[r2SCAN+rVV10//rev-vdW-DF2] reaction MoH2Cp2* → MoH2(cyclo[CCHCHCHCH])(Cp)* + H* on Mo(110) precovered with 1.7 (Cp) per nm², 1.75 nm² cell (remark: the same calculation in rev-vdW-DF2 missed its lab check on clean surfaces' barriers; an adsorbate's ring lies on the surface, and has nearly left its metal): activation energy (E_a) relative to the adsorbed reactant state = 1.00 eV